Calculated properties

According to PET-OMat-S (machine-learned potential), Zr$_2$NbFe$_2$ in Immm, no. 71 has a volume per atom of 17.2 Å^3/atom.
According to r2SCAN+rVV10, ScNiCuAl in P-3m1, no. 164 has an enthalpy of formation of -0.51 eV atom⁻¹.
At the PET-MAD-S 1.6 (machine-learned potential) level, In$_5$AsAlP$_7$ in R3m, no. 160 (remark: without LO-TO splitting) shows a highest-frequency Γ mode without LO–TO splitting of 424 cm^-1.
According to DFT (PBEsol), NaTlZn2P2 in P-3m1 has an enthalpy of formation of -0.22 eV atom⁻¹.
At the DFT (PBEsol) level, Pd4Cu3Ga in Cmmm (Cmmm order with 33% unlike pairs) shows a ρ of 10.78 g cm⁻³ and an avg. NN distance r$_{NN}$ of 2.569 Å.
According to PET-OMat-S (machine-learned potential), Ca$_5$B$_3$O$_9$F in Cm, no. 8 (+2.25% shear deformation between [100] and [010]) has a total energy per atom referenced to zero strain of 0.992 meV atom⁻¹ and a τ$_{shear}$ of 1.093 GPa.
At the RS-DDH level, YBrClI in P-1, no. 2 (under uniaxial strain of +1% in the [010] direction, other dimensions fixed) shows a calculated E$_{gap}$ of 4.27 eV.
According to PET-MAD-S 1.6 (machine-learned potential), In$_9$SnBi$_2$ in P4/mmm, no. 123 (remark: without LO-TO splitting) has a highest-frequency Γ mode without LO–TO splitting of 101 cm^-1.
At the DFT (r2SCAN) level, cubic cesium titanium(IV) iodide (Cs2TiI6) in Fm-3m, no. 225 (remark: doubtful) shows a mean electronic dielectric constant ε$_∞$ of 4.626 and a static refractive index n(0) averaged over directions of 2.151.
According to rVV10, C$_2$H$_6$I$_5$SeTa in Cmc2$_1$, no. 36 (remark: doubtful) has an orientationally averaged effective hole mass (harmonic average) of 1.450 m0.
At the AM05 level, KFeSe$_2$ in C2/c, no. 15 (+1.5% isotropic strain within the (001) plane) shows a net spin moment of 0.00 μB/atom.
At the DFT (r2SCAN) level, B2SbAs in Cm (+1% uniaxial strain along [100]) shows a volume per atom of 16.0 Å^3/atom.
At the DFT (r2SCAN) level, ZnMn$_2$SnO$_6$ in R3, no. 146 (magnetic ordering: ferromagnetic) shows a net spin moment of 0.80 μB/atom.
According to hybrid DFT (HSE06), In$_2$Zr$_2$Se$_3$S$_3$ in Pm, no. 6 (+1% isotropic strain within the (001) plane) has a calculated E$_{gap}$ of 0.00 eV.
According to DFT (r2SCAN), TiTa$_2$Al$_2$ in P4/mbm, no. 127 (in the unit cell of TiMo$_2$Al$_2$) has a c$_{33}$ of 306.2 GPa, a c$_{44}$ of 181.7 GPa, a polycrystalline Poisson's ratio ν (Hill average) of 0.249, a longitudinal wave velocity of the polycrystalline aggregate of 6.325 km s⁻¹, a transverse sound velocity v$_t$ of the polycrystalline aggregate of 3.657 km s⁻¹ and a Debye temperature from elastic wave velocities of 485.1 K.
At the DFT (PBEsol) level, VAu$_4$ in I4/m, no. 87 (collinear up-up-down state) shows a net spin moment of 0.13 μB/atom. Experiment gives VAu4 (Ni4Mo type, I4/m) a saturation moment per atom of 0.184 μB.
At the DFT (r2SCAN) level, Ca$_3$Mn$_2$CoRu$_3$P$_6$ in F222, no. 22 (remark: doubtful: it includes the strain energy of another functional's geometry) shows an enthalpy of formation of -0.85 eV atom⁻¹.
At the DFT (PBEsol) level, CdCoF5 in Immm (+3.6% shear strain between [010] and [001]) shows a DOS within ~0.2 eV of E$_F$ of 0.685 states/eV per atom, a maximum local spin moment of 2.978 μ_B, a total energy per atom referenced to zero strain of 0.232 meV atom⁻¹ and a τ$_{shear}$ of 0.252 GPa.
At the DFT (r2SCAN) level, NiCo$_2$HfO$_6$ in R3, no. 146 (+2.4% isotropic strain within the (0001) plane) shows a volume per atom of 10.2 Å^3/atom.
At the rev-vdW-DF2 level, rhombohedral S shows an optical transition energy (median) of 4.801 eV.
At the DFT (r2SCAN) level, Ca$_2$GeO$_4$ in I4/mmm, no. 139 (at 16 GPa) shows an orientationally averaged effective hole mass (harmonic average) of 1.219 m0.
According to DFT (r2SCAN), KCdBiBr$_6$ in P312, no. 149 has a volume per atom of 36.4 Å^3/atom.
At the hybrid DFT (HSE06) level, Cr$_2$Ir in Fd-3m, no. 227 (+0.5% isotropic strain within the (001) plane) shows a volume per atom of 12.0 Å^3/atom.
At the mBEEF level, Mo4V5CrCo2 in C2/m (remark: doubtful: it includes the strain energy of another functional's geometry) shows an enthalpy of formation of 0.07 eV atom⁻¹.